DFT results

tetragonal CsCrF₃ in P4/mmm was studied in HSE, where its narrowing of the HSE06 gap on aligning the spins equals 1.05 eV and its HSE06 gap with parallel spins equals 2.24 eV.